Computed values

When YSc2Rh3Ni6 [C2/m, no. 12] is calculated with r²SCAN+rVV10, the magnetic moment is 0.28 μB/atom.